- Ca5Ga6As2 in #166: r2SCAN energy of formation -0.85 eV per atom
- CsTaS3 in #186: r2SCAN density 4.73 g/cm³, energy above competing phases 23 meV/atom, cohesive energy 4.86 eV/atom